LAK ΔSCF on r²SCAN geometries gives an added O atom (bonded to 5 Ti at 2.07 to 2.26 Å; in the electrode's outer plane) at O on N's site (in the electrode's outer plane) in a stack of TiN(001)/a-HfO2/TiN(001) stack with 5.2 extra O atoms per nm² (remark: atoms' shifts narrowly missed their lab check; one small model of the interface; the stack has a lower, rebuilt form; the shift's zero is unsure by a few tenths of an eV) an O 1s XPS chemical shift from the mean binding energy 3–5.5 Å from the metal electrode in defect-free amorphous HfO2 of 0.63 eV. RPBE predicts that MoSi2 [I4/mmm, tetragonal] (structure type C11b, shear plane (110), shear direction [1-11], hydrostatic tension held at 2 GPa, other stresses relaxed, hydrostatic state taken as zero stress and strain) (remark: not checked against measurements) has a τ_ideal (true shear stress, first peak) of 26.4 GPa and an engineering shear strain γ at the ideal shear strength of 24.5 %.